gallium arsenide, nearest-neighbor B_Ga–Te_As pair, charge +1, atom: As with 1 B at 2.15 Å and 3 Ga at 2.49 to 2.50 Å, 2.1 Å from the defect
functional: r2SCAN ΔSCF
remark: such values missed their lab check; one k-point can split like atoms by about 0.3 eV
As 3d core-level shift relative to the perfect crystal: 0.49 eV
initial-state contribution to the As 3d core-level shift relative to the perfect crystal: 0.49 eV
core-hole screening component of the arsenic 3d XPS chemical shift vs. the defect-free crystal: 0.00 eV

4H-silicon carbide, nearest-neighbor As_Si–B_Si pair, 4H polytype, charge 0, on the Si site with 4 C at 1.88 to 1.89 Å and the Si site with 4 C at 1.89 to 1.90 Å, atom: As with 4 C at 1.93 to 1.94 Å, part of the defect
functional: r2SCAN ΔSCF
remark: such values missed their lab check
As 3d core-level shift with respect to As_Si in the +1 charge state: -0.51 eV
As 3d initial-state CLS vs. As_Si (q = +1): -0.50 eV
final-state component of the As 3d CLS (vs. As_Si with q = +1): -0.01 eV

gallium nitride, nearest-neighbor As_N–Be_Ga pair, charge +1, atom: As with 1 Be at 2.21 Å, 1 N at 2.22 Å and 3 Ga at 2.30 to 2.50 Å, part of the defect
functional: PBEsol ΔSCF on r2SCAN geometries
remark: such values missed their lab check; less sure, as charge may have moved towards the hole
As 3d core-level shift with respect to As_Ga in the +2 charge state: -3.33 eV

pseudomorphic Al0.25Ga0.75As/GaAs(001), As atom (bonded to 1 Al at 2.43 Å and 3 Ga at 2.45 to 2.46 Å; 4.0 Å from the defect's centre; 4.9 Å into the Al0.25Ga0.75As from the interface) at Ga on As's site (charge 0; spin moment 2 μB; 4.9 Å into the Al0.25Ga0.75As from the interface) in a stack
functional: HSE06 ΔSCF
remark: atoms' shifts narrowly missed their lab check; one small model of the interface; the alloy is an ordered stand-in; the mean of any spin-split line
ΔEB(As 3d) relative to the same atom in the defect-free system: -0.16 eV

zinc-blende GaP (F-43m), As on Ga's site, charge +2, atom: As with 4 P at 2.35 Å, part of the defect
functional: PBEsol ΔSCF on r2SCAN geometries
remark: such values missed their lab check; metastable, as the same atoms form a lower defect; one k-point can split like atoms by about 0.3 eV; less sure, as charge may have moved towards the hole
As 3d core-level shift with respect to As_Ga in the 0 charge state: 1.83 eV

zinc-blende CdTe (F-43m), As on Te's site next to As on Te's site, charge +2, atom: As with 1 As at 2.45 Å, 2 Cd at 2.63 to 2.86 Å and 1 Te at 2.71 Å, part of the defect
functional: r2SCAN ΔSCF
remark: such values missed their lab check
As 3d core-level shift with respect to As_Te in the -1 charge state: 2.20 eV
As 3d initial-state CLS vs. As_Te (q = -1): 2.24 eV
final-state component of the As 3d CLS (vs. As_Te with q = -1): -0.04 eV

Al2O3/As-terminated In0.5Ga0.5As(001), As atom (bonded to 2 Ga at 2.52 Å and 2 In at 2.58 to 2.66 Å; 3.0 Å from the defect's centre; 6.8 Å into the In0.5Ga0.5As from the interface) at interstitial H (charge +1; 9.0 Å into the In0.5Ga0.5As from the interface) in a stack
functional: PBEsol ΔSCF on HSE06 geometries
remark: atoms' shifts narrowly missed their lab check; one small model of the interface; the alloy is an ordered stand-in
As 3d XPS peak shift towards higher binding energy from the mean peak position inside defect-free In0.5Ga0.5As: 0.30 eV
As 3d initial-state shift with respect to the average binding energy in the interior of the In0.5Ga0.5As without the defect: 0.34 eV
core-hole relaxation part of the As 3d chemical shift with respect to the mean line inside the defect-free In0.5Ga0.5As: -0.04 eV